Calculated properties

Q: What does GGA-PBEsol give for Pb substituting for Al (site 2 of 4) in Ga2Al4AsSb5 (P3m1) (1 in 16) (remark: doubtful: the moment doesn't fit the electron count, so bands are partly filled on this k-mesh)?
A: The calculated occupied-unoccupied gap is 0.000 eV.

Task: estimate the vdW-DF-cx result for a neutral Se-on-Pb antisite (site 5 of 7) in Pb7SnSe3Te5 (P1) (32-atom cell).
Answer: calculated occupied-unoccupied gap 0.071 eV

Task: estimate the HSE12s result for Si at the Zn position (SiZn) in cubic zinc(II) sulfide (substitution level 1/16).
Answer: calculated occupied-unoccupied gap 1.855 eV

Task: estimate the GGA-PBEsol result for Te substituting for Se in Tl2HgSnSe4 (I-42m) (25% Te).
Answer: calculated occupied-unoccupied gap 0.058 eV

Q: What does r²SCAN give for In5N2P3 (Cm)?
A: The calculated occupied-unoccupied gap is 0.000 eV.

Q: What does rMS-RPBEl give for Sn at the In position (SnIn) (site 6 of 6) in As7GaIn6 (Cm) (substitution level 1/18)?
A: The calculated occupied-unoccupied gap is 0.000 eV.

Q: What does r2SCAN+rVV10 give for Cr at the Mo position (CrMo) in La2MoO6 (P2_1/c) (substitution level 1/4)?
A: The calculated occupied-unoccupied gap is 1.286 eV.

Task: estimate the WC result for Cl3CrRb (P-1) (remark: not the ground state).
Answer: calculated occupied-unoccupied gap 0.244 eV

Task: estimate the r²SCAN result for AgAtIn2Po3 (P1).
Answer: calculated occupied-unoccupied gap 0.156 eV

Q: What does GGA-PBEsol give for AgAs2Ga3Se2 (P-4m2)?
A: The calculated occupied-unoccupied gap is 0.000 eV.

Q: What does HISS give for B at the Si position (BSi) in CoCs2O4Si (Cmc2_1) (substitution level 1/4)?
A: The calculated occupied-unoccupied gap is 3.526 eV, the M_tot per cell is 13 μB and the largest atomic spin magnetic moment is 3.022 μB.

Task: estimate the PBEsol+D3 result for a neutral Rb-site vacancy (VRb) in Au3Bi2Na2Rb (R-3m) (simulation box of 32 atoms).
Answer: calculated occupied-unoccupied gap 0.000 eV